Simulation summary

With r²SCAN on HSE06 geometries, we obtain for a complex of N-site S and Al-site Zr (S$_{N}$–Zr$_{Al}$) in w-AlN (charge q = 0, electron spin 1, symmetry ≈ C_3v) a net spin on all the Al atoms of 0.42 electrons, a net spin on all the N atoms of 0.41 electrons, a net spin on all the S atoms of 0.14 electrons and a net spin on all the Zr atoms of 1.03 electrons.
With LAK on r²SCAN geometries, we obtain for a Zn atom (bonded to 4 O and 1 H; to 4 O without the defect; 1.81 Å from the defect) at an O vacancy holding two H (charge 0; as two H on metals; the missing O was bonded to 1 In and 3 Zn; nearest metals In at 2.0 Å, Zn at 2.1 Å, Zn at 2.1 Å, Zn at 2.3 Å and In at 3.3 Å) in amorphous In-Zn mixed oxide with a molar In-to-Zn ratio of 1:3 (remark: such values missed their lab check; a learned potential made the glass) a quadrupole coupling C_Q of ⁶⁷Zn of 31.1 MHz.
Calculations on an O atom (bonded to 3 Ga at 1.87 to 1.94 Å) in amorphous In-Ga mixed oxide with a molar In-to-Ga ratio of 1:5 (undefected host, quenched structure no. 5) with r²SCAN with semicore states (remark: such values missed their lab check; a learned potential made the glass) yield a quadrupole coupling C_Q of ¹⁷O of 6.70 MHz.
With r²SCAN+rVV10, we obtain for a single S atom adsorbed on the pristine β-Si$_3$N$_4$(0001) surface (remark: the adatom is metastable, as it's lower once it enters or rearranges the surface; the surface is metastable, as it has a lower form) a distance to the nearest N atom (at its lowest site) of 1.76 Å, a height above the clean surface's outermost atom (at its lowest site) of 1.03 Å, a Bader charge (at its lowest site) of -0.24 e and a magnitude of its Hirshfeld spin moment (at its lowest site) of 0.00 μB.
Calculations on the Sb_6 cluster on the clean wurtzite ZnO(10-10) surface (energetically preferred flat adsorption geometry) with r²SCAN+rVV10 (remark: the flat form isn't level) yield a shortest Sb-Sb distance within the cluster of 2.79 Å, a shortest distance to a surface O atom of 2.07 Å, a net Bader charge on the cluster of 1.31 e, a net Hirshfeld spin moment on the cluster of 0.0 μB and an adhesion energy against the free cluster frozen in this shape (positive if bound) of 7.21 eV.
With HSE06-D3(BJ)//r²SCAN+rVV10, we obtain for the etch step Cl2(g) → Cl (on a further Si) + Cl (on a further Si), with the surface's Si-Si and Si-Si parted, and Si-F formed (the first reaction of Cl2 near the Si-Si back bond of (*Si)SiF3; once the site has reacted with 2 F2) on F/Si(111) at a coverage of one F on every top-layer Si atom (simulation cell of 1.15 nm²) (remark: r2SCAN+rVV10 missed its lab check on barriers; an adsorbed atom starts beneath the surface; another bond may react more easily) an activation barrier (from the adsorbed state) of 1.54 eV, a transition-state energy (relative to the separated reactants) of 1.34 eV and an overall barrier (largest rise from any state to a later one) of 1.54 eV.
With HSE, we obtain for a complex of Si-site Al and the O vacancy (Al$_{Si}$–V$_{O}$) in zircon-type ZrSiO$_4$ (charge 0, spin 1/2, about Cs symmetry, nucleus: O with 1 Al at 1.71 Å and 2 Zr at 2.12 to 2.14 Å, 1.71 Å from the atom with the most spin) a principal ¹⁷O hyperfine value (smallest in size) of -22.4 MHz, a principal ¹⁷O hyperfine value (middle in size) of -22.7 MHz, a principal ¹⁷O hyperfine value (largest in size) of -46.8 MHz and a core-polarization part of the isotropic ¹⁷O hyperfine coupling of 5.68 MHz.
With DD-RSH-CAM, we obtain for a Mn interstitial (Mn$_{i}$) in ordered Hf$_{0.5}$Zr$_{0.5}$O$_2$ (P-1) (ordered alloy) (remark: a lower state may be missing; this method missed its lab check on levels) a zero phonon line (hole capture at charge +2) of 3.35 eV, a relaxation energy (hole capture at charge +2) of 1.15 eV, an emission peak if radiative (hole capture at charge +2) of 2.20 eV and an emission width at 300 K (hole capture at charge +2) of 0.69 eV.